DFT results

Within r2SCAN, InGa2AlAs4 (space group Pmm2) (+2.4% biaxial strain in the (100) plane, other dimensions held) is found to have a min. optical phonon freq. at Γ (imag. as negative) of 58.33 cm^-1.